Simulation summary

## TaV2C2 (tantalum vanadium carbide) in R-3m, no. 166
r²SCAN results
shear modulus: 136 GPa
Young's modulus: 346 GPa